| compound | symmetry | case | theory | result |
|---|---|---|---|---|
| TiGaF7 | No. 152 | interstitial silver | r2SCAN | volume that one added Ag atom takes up 20.9 Å³; change of the cell's net moment with one Ag atom added 1 μB |
| CaRbAs | No. 129 | - | r2SCAN+rVV10 | volume 34.4 Å³/atom |
| HfTa3Ni2 | Fmm2 | (001) surface, no spin | r2SCAN | surface energy 2.69 J/m2 |
| Sn9PbO20 | No. 13 | - | r2SCAN+rVV10 | shear modulus 85 GPa; Young's modulus 223 GPa |